α-cristobalite SiO<sub>2</sub>(101) slab bearing 4.9 single silanols (≡Si-OH) per square nanometer of surface, band of the O-C stretch of CH2 bonded to C and O (mixed with the C-C stretch of CH3 bonded to C; one mode per cell) at the reacting site after the step O-H* + SiMe3(OEt) → O-SiMe2(OEt)* + CH4, 1.6 nm² cell by r²SCAN+rVV10 (remark: not checked against measurements; the product may have lower forms) → integrated IR absorption intensity per cell, polarised along the surface normal 59 km/mol
(0001)-oriented β-Si<sub>3</sub>N<sub>4</sub> with 6.0 NH<sub>2</sub> and 6.0 NH surface species per nm², band of the N-H stretch of weakly hydrogen-bonded NH bonded to two Si (one mode per cell) at the reacting site after the step N-H* + Hf(OMe)4 → N-Hf(OMe)3* + MeOH, 1.5 nm² cell by rev-vdW-DF2 (remark: not checked against measurements; the product may have lower forms) → integrated IR absorption intensity per cell, polarised along the surface normal 11 km/mol
(2×1) phase of H-covered Si(001), band of the Si-H stretch of SiH bonded to two Si and Sn (one mode per cell) at the reacting site after the step H* + H* → H2(g) (at neighbouring atoms of two dimers in one row (Si-H and Sn-H)), 2.4 nm² cell by r²SCAN+rVV10 (remark: not checked against measurements; the product may have lower forms) → integrated IR absorption intensity per cell, polarised along the surface normal 17 km/mol